First-principles data

Q: What does HISS give for a H–Al defect pair (H$_\text{i}$–Al$_\text{Hf}$) in monoclinic hafnium oxide (spin state with total moment 1 μB for defect charge -1 and 0 μB for defect charge -2, metastable form of the defect at charge -1) (remark: one charge is never the lowest (negative U); it has rearranged away from the named sites)?
A: The mass-weighted displacement ΔQ between the charge states (-1/-2) is 3.75 amu^½ Å and the largest displacement of an atom between the charge states (-1/-2) is 0.75 Å.